Computed values

quartz (silicon(IV) oxide) (P3<sub>2</sub>21, No. 154), Mg-vacancy pair (Mg<sub>Si</sub>–v<sub>O</sub>), M<sub>tot</sub> = 1 μ_B at q = -1, M<sub>tot</sub> = 0 μ_B at q = -2, metastable state at q = -2 / HISS (remark: such values missed their lab check) / vertical emission energy for radiative electron capture at charge state -1 0.83 eV / vertical optical ionization energy, electron to the conduction band, initial charge state -2 4.61 eV / vertical luminescence energy for valence-band hole capture, initial defect charge -2 4.37 eV / E<sub>opt</sub> (vertical), hole photoionization to the valence band from charge -1 8.15 eV
hafnium(IV) silicate (HfSiO<sub>4</sub>) (I4<sub>1</sub>/amd, No. 141), B substitutional on Si, net spin moment: 1 μB for charge 0, 0 μB for charge -1 / DFT-HSE06 (remark: such energies were too low in their lab check) / vertical emission energy for radiative electron capture at charge state 0 4.59 eV / vertical optical ionization energy, electron to the conduction band, initial charge state -1 7.05 eV / vertical luminescence energy for valence-band hole capture, initial defect charge -1 0.20 eV / E<sub>opt</sub> (vertical), hole photoionization to the valence band from charge 0 2.66 eV
hafnium zirconate (HfZrO<sub>4</sub>) (Pc, No. 7), Y-H pair (Y<sub>Zr</sub>–H<sub>i</sub>), M<sub>tot</sub> = 1 μ_B at q = -1, M<sub>tot</sub> = 0 μ_B at q = -2, metastable state at q = -1 / DD-r2SCAN (remark: one charge is never the lowest (negative U); such values missed their lab check) / vertical emission energy for radiative electron capture at charge state -1 0.97 eV / vertical optical ionization energy, electron to the conduction band, initial charge state -2 5.39 eV
monoclinic hafnium(IV) oxide (P2<sub>1</sub>/c, No. 14), Fe interstitial, net spin moment: 4 μB for charge +2, 3 μB for charge +1 / DFT-HSE06 (remark: the host also self-traps holes; such energies were too low in their lab check) / vertical luminescence energy for valence-band hole capture, initial defect charge +1 2.52 eV / E<sub>opt</sub> (vertical), hole photoionization to the valence band from charge +2 4.39 eV
α-aluminum(III) oxide, C substitutional on O, M<sub>tot</sub> = 0 μ_B at q = +6, M<sub>tot</sub> = 1 μ_B at q = +5, metastable state at q = +6 / DD-r2SCAN (remark: it has rearranged away from the named sites; one charge is never the lowest (negative U); the same atoms are lower as another defect; an unsure charge correction; such values missed their lab check) / vertical emission energy for radiative electron capture at charge state +6 5.46 eV / E<sub>opt</sub> (vertical), hole photoionization to the valence band from charge +6 4.69 eV
wurtzite AlN (P63mc), P on Al's site, net spin 1 μB at charge +1 and 0 μB at charge 0, in a metastable form at charge +1 / DFT-HSE06 (remark: one charge is never the lowest (negative U); such energies were too low in their lab check) / vertical emission energy for radiative electron capture at charge state +1 0.68 eV / vertical optical ionization energy, electron to the conduction band, initial charge state 0 3.86 eV / vertical luminescence energy for valence-band hole capture, initial defect charge 0 1.73 eV / E<sub>opt</sub> (vertical), hole photoionization to the valence band from charge +1 4.91 eV
rutile TiO2 (P42/mnm), Au on Ti's site, net spin 0 μB at charge -1 and 1 μB at charge -2 / HISS (remark: depends on the cell's size; the host also self-traps holes; a lower state was found; such values missed their lab check) / vertical luminescence energy for valence-band hole capture, initial defect charge -2 1.54 eV / E<sub>opt</sub> (vertical), hole photoionization to the valence band from charge -1 4.02 eV
rutile germanium(IV) oxide (P4<sub>2</sub>/mnm, No. 136), Hg substitutional on Ge, net spin moment: 2 μB for charge 0, 1 μB for charge -1 / HISS (remark: such values missed their lab check) / vertical emission energy for radiative electron capture at charge state 0 1.96 eV / vertical optical ionization energy, electron to the conduction band, initial charge state -1 3.82 eV / vertical luminescence energy for valence-band hole capture, initial defect charge -1 1.22 eV / E<sub>opt</sub> (vertical), hole photoionization to the valence band from charge 0 3.08 eV